1. monoclinic O3ScY (C2/m): RPBE (remark: doubtful: it includes the strain energy of another functional's geometry) formation energy -3.28 eV/atom